Simulation summary

RPBE//r²SCAN+rVV10 gives the etch reaction CaF2(s) + Hhfac(g) → CaF(hfac)(g) + HF(g) of solid CaF2 (space group Fm-3m) (remark: only r2SCAN+rVV10 has a lab check's verdict) a ΔE_rxn per atom removed (overall reaction) of 2.51 eV.
r²SCAN+rVV10 gives MoO2Cl2 adsorbed on a full inhibitor layer of pivalic acid (bound by tBuCOOH + OH* → C5H9O2* + H2O; 3.6 per nm²) on a-Al2O3 with an OH site density of 7.2 sites/nm² (1.11 nm² cell) (remark: not checked against measurements; one patch of a glass that a learned potential made; the slab has a lower form) an adsorption energy for molecular (undissociated) adsorption, negative if favourable of -0.33 eV.
r²SCAN on r²SCAN+rVV10 geometries gives a free-standing (111) film of 5 cation layers cut from monoclinic (P21/c) Hf0.5Zr0.5O2 (Hf and Zr in alternate planes, with 3 HCl taken up on each face per 49 Å² cell) (remark: not checked against measurements) a surface energy γ (mean of both faces, relative to the crystal and free HCl at 0 K) of 0.05 J/m², a relative energy (references: bulk monoclinic P21/c and free HCl, 0 K) of 16.5 meV per cation and an integral adsorption energy per HCl, starting from the uncovered film (negative for exothermic uptake) of -1.382 eV.
RPBE on r²SCAN+rVV10 geometries predicts that free-standing h-BN monolayer with one B vacancy and one Ti adatom, at 4% biaxial tensile strain (remark: not checked against measurements; leaving the opening costs more) has an out-of-plane migration barrier through the layer from the landing site of 0.76 eV.
HSE06 predicts that a C dopant on an O site paired with a F dopant on an O site (C(O)–F(O)) in monoclinic Ga2O3 (charge 0, spin 1/2, on the O site with 3 Ga at a mean 1.91 Å and the O site with 3 Ga at a mean 1.87 Å, about C1 symmetry, nucleus: O with 3 Ga at 1.87 to 1.93 Å, 3.04 Å from the atom with the most spin) (remark: this charge is never the stable one) has a p-orbital spin population in the atom's PAW sphere of 0.009 electrons.
HISS gives a vacancy of N in wurtzite AlN (space group P63mc) (net spin 0 μB at charge -1 and 1 μB at charge -2) (remark: the spin is unsure; a lower electronic state was found; such values missed their lab check) a lattice relaxation energy in charge state -1, starting from the relaxed structure of charge state -2 of 1.09 eV, a Huang–Rhys factor in charge state -1, starting from the geometry of charge state -2 of 27, an effective harmonic phonon energy of the q = -1 potential energy curve in the -1/-2 configuration coordinate diagram of 36 meV, a lattice relaxation energy in charge state -2, starting from the relaxed structure of charge state -1 of 1.00 eV, a Huang–Rhys factor in charge state -2, starting from the geometry of charge state -1 of 25 and an effective harmonic phonon energy of the q = -2 potential energy curve in the -1/-2 configuration coordinate diagram of 35 meV.
ωB97X-D3(BJ) gives the gas-phase addition reaction of WOCl4 with SiH4 giving W(SiH3)(OH)Cl4 (remark: a species has a lower, rearranged form) a q_Hirshfeld(W) in the product of 0.51 e.
PBEsol ΔSCF on HSE06 geometries predicts that a Hf atom (bonded to 6 O at 1.99 to 2.15 Å; 4.2 Å into the amorphous HfO2 from the SiO2/HfO2 interface nearest the channel's upper face) in a stack of HfO2/SiO2 on Si(001) (model 2) (remark: atoms' shifts narrowly missed their lab check; one small model of the interface; a final state kept from drawing electrons into an empty level; the frozen core made Hf's shifts 21% too large in test molecules) has a Hf 4f chemical shift from the average binding energy in the bulk-like region of the amorphous HfO2 of -0.26 eV, an initial-state contribution to the Hf 4f core-level shift relative to the mean line inside the amorphous HfO2 of -0.27 eV and a final-state part of the Hf 4f CLS (vs. a-HfO2 interior mean) of 0.01 eV.
r²SCAN-D4//ωB97X-D3(BJ) predicts that the gas-phase dissociative electron attachment e⁻ + SiMe(OMe)3 → SiMe(OMe)2⁻ + OCH3 (remark: not checked against measurements) has a thermochemical threshold Eth(0 K) of 3.95 eV.
r2SCAN predicts that As interstitial migration in zircon-type HfSiO4 (path: the lowest for long-range travel along one line, charge -1) (remark: not checked against measurements) has a barrier height for migration of 0.75 eV.
r2SCAN gives La on the Al site of an amorphous Al2O3 film stacked between Mo(110) electrodes (8.5 Å from the electrode's outer plane at interface 1, in the amorphous Al2O3, at a site bonded to 4 O, 8.9×10¹³ per cm²) (remark: one site in one model; includes a wider rearrangement of the stack; not checked against measurements) a formation energy at the electrode's Fermi level (against double hcp La and fcc Al) of -1.53 eV.
ωB97M-V//ωB97X-D3(BJ) predicts that the gas-phase dissociation SiMe3(SMe) → SiMe2(SMe) + CH3 (remark: not checked against measurements) has a dissociation energy at 0 K of 3.94 eV.
r²SCAN+rVV10 predicts that the reaction Si-N + H2O → Si-OH + H-N of one molecule with one Si-N bond in Si4O5N2 glass (at one 1.73 Å bond picked as typical, with the attacked Si bonded to 2 O and 2 N, and the leaving N to 3 Si at angles of 107° and 129° to the bond) (remark: a learned potential made the glass; other bonds change too) has a ΔE_ZPE (free gas + empty glass → pre-reactive complex) of 0.13 eV.
PBE0-D3(BJ)/SMD//B3LYP-D4 predicts that the ethylenediamine-assisted reaction SiF3-OSiH3 + H2O (aq, Si-O cleavage, SiO2 cluster model) (3 further explicit waters, etchant at 1 mol/L, associative path) (remark: this method missed its lab check; the change with temperature is unreliable; another path, with a much lower barrier, may be taken instead) has a log10 k (Eyring, per bond, k in s⁻¹, 80 °C, 1 M etchant) of 5.9.
PBEsol ΔSCF on r²SCAN geometries predicts that a Mg dopant on an In site paired with a Si dopant on an In site (Mg(In)–Si(In)) in bixbyite In2O3 (charge 0, on the In site with 6 O at 2.13 to 2.23 Å, atom: Mg with 5 O at 2.05 to 2.17 Å, part of the defect) (remark: such values missed their lab check, which had only other elements; the frozen core may make Mg's shifts 10 to 20% too large) has a ΔEB(Mg 2p) relative to Mg_In (q = -1) of 0.63 eV.
scalar-relativistic LDA predicts that the Ne + Pt system (two neutral atoms in free space) (lowest electronic state found, spin-unrestricted) (remark: unlike r2SCAN's) has a net number of unpaired electrons at 2 Å of 0.00.
r2SCAN gives an In atom (neighbours O at 2.00, 2.04, 2.23, 2.28, 2.45 and 2.47 Å; nearest metal Ga at 3.30 Å; 5.88 Å from the defect) at an O vacancy holding one H (charge 0; as H on metal; the missing O was bonded to 3 Ga; nearest metals Ga at 1.8 Å, Ga at 1.9 Å, Ga at 2.2 Å, Ga at 3.3 Å and In at 3.9 Å) in amorphous In-Ga-O with In:Ga = 1:5 (remark: not checked against measurements; a learned potential made the glass; the structure isn't a minimum in HSE06; this method's Ga and In couplings were 30 to 70% too small in two measured radicals; the isotropic part lacks core polarization; this form is never the stable one in HSE06) an isotropic hyperfine interaction with the indium-115 nucleus of 88.8 MHz, a ¹¹⁵In hyperfine coupling tensor principal component (smallest in magnitude) of 87.5 MHz, a ¹¹⁵In hyperfine coupling tensor principal component (intermediate in magnitude) of 87.9 MHz and a strongest principal hyperfine coupling to the indium-115 nucleus of 90.9 MHz.
transition-state theory on optB88-vdW//r²SCAN+rVV10 (no better than guessing on published processes) predicts that the initial uptake of bis(ethylcyclopentadienyl)ruthenium after the inhibitor ethanol (100 Pa; a full layer wherever it stays) on bare Mo(110) versus methylated amorphous SiO2 (a model of SiOCH), with 2.8 Si-CH3 and 1.4 OH per nm² (precursor at 10 Pa) (remark: r2SCAN+rVV10 missed its lab check on sticking probabilities; first steps on ideal surfaces, not a film's selectivity; one patch of a glass that a learned potential made; the limits are for a further step that takes 1 s or no time; the slab may have a lower form; this approach missed its lab check on selectivity; uptake on Mo(110) is rough; uptake on SiOCH is rough) has a lower limit of log10 of the uptake-rate ratio Mo(110)/SiOCH at 150 °C of 3.5 and an upper end of the range of log10(rate on Mo(110) / rate on SiOCH) for uptake at 150 °C of 7.2.
r²SCAN with semicore states predicts that a Zn atom (bonded to 4 O at 1.95 to 2.05 Å) in amorphous In-Zn oxide (In:Zn = 1:3) (defect-free, quenched sample 2) (remark: such values missed their lab check; a learned potential made the glass) has a C_Q(⁶⁷Zn) of 20.3 MHz.
BEEF-vdW on rescaled rev-vdW-DF2 geometries predicts that Ru_Al in Al3Ta(110) (Al termination, depth 1.1 Å) (remark: the same calculation in rev-vdW-DF2 missed its lab check on pure metals) has an energy to replace one aluminum atom with ruthenium using the elemental solids as reservoirs of 0.49 eV and an energy of the impurity at this site relative to the same kind of site 4.0 Å deep (negative means more stable here) of -0.66 eV.
harmonic transition-state theory on optB88-vdW//rev-vdW-DF2 gives MoNF2_ads + H_ads → MoNF_ads + HF_ads on Mo2N(001) (β phase, Mo/N-terminated) (remark: the same calculation in rev-vdW-DF2 missed its lab check on barriers) a log10(kf/s⁻¹) at 200 °C, per site at unit coverages of -5.2, a log10(kf/s⁻¹) at 300 °C, per site at unit coverages of -1.9, a log10(kf/s⁻¹) at 400 °C, per site at unit coverages of 0.5 and a base-10 logarithm of the per-site reverse rate constant in s⁻¹ at 300 °C and unit coverages of 10.2.
RPBE on r²SCAN+rVV10 geometries gives a single V atom on free-standing graphene with an N-doped divacancy (4 rim C atoms replaced by N) (remark: not checked against measurements; leaving the opening costs more) an out-of-plane migration barrier through the layer from the landing site of 0.26 eV.
optB88-vdW//rev-vdW-DF2 gives the reaction Ir(MeCp)* + O* → Ir(cyclo[C(CH2)CHCHCHCH])* + OH* on Ir(111) (remark: this method puts whole depositions too far uphill) a reaction energy for separately adsorbed reactants and products of 0.43 eV.
RPBE-D3//r²SCAN+rVV10 gives AlMe3 adsorbed on Ge(100)-(2×1), with one OH and one H on each dimer, and every OH on the same side of the row (coverage 0.78 per nm², intact) (remark: not checked against measurements; counts from the monomer, though the vapour can be largely dimers; at best metastable, as a reacted form is lower in r2SCAN+rVV10) an adsorbate binding energy Eb (more negative = stronger binding) of -1.24 eV.